Calculated properties

aqueous cleavage of the Si-C bond of SiH-CH2 at a corner of the cage Si4(CH2)6, whose other corners bear H (a cluster model of SiC) by water, +3 explicit H2O, pure H2O, associative / ωB97M-V/SMD//B3LYP-D4 (remark: this method missed its lab check) / activation free energy at 25 °C (largest rise from the reactants or any earlier minimum) 218.3 kJ mol⁻¹ / log10 k (Eyring, per bond, k in s⁻¹, 25 °C, pure water) -25.4